Within PBEsol, BiPt$_{3}$IrHfSc$_{3}$Sb$_{3}$ in R3m, #160 is found to have a magnetic moment per atom of 0.00 μB/atom.
Ru$_{2}$CoS$_{6}$ in Pbca, #61 was studied in r2SCAN+rVV10 (remark: the magnetic order is undecided), where its magnetic moment per atom equals 0.11 μB/atom.
AlPt$_{3}$O$_{2}$ in P$\bar{3}$m1, #164 was studied in r²SCAN, where its magnetic moment per atom equals 0.00 μB/atom.
Within r2SCAN+rVV10, Al(NO3)2F in P4bm is found to have a magnetic moment per atom of 0.00 μB/atom.
Within r2SCAN+U, Cr$_{2}$NiGeO$_{6}$ in R3, #146 is found to have a magnetic moment per atom of 0.40 μB/atom.
Mg$_{2}$SrSe$_{4}$ in Immm, #71 was studied in r2SCAN+rVV10, where its magnetic moment per atom equals 0.00 μB/atom.
ZrAs$_{2}$Se$_{5}$ in Pnma, #62 was studied in r2SCAN+rVV10, where its magnetic moment per atom equals 0.00 μB/atom.
Mo$_{3}$Sr$_{2}$O$_{5}$ in I4/mmm, #139 was studied in r²SCAN, where its magnetic moment per atom equals 0.00 μB/atom.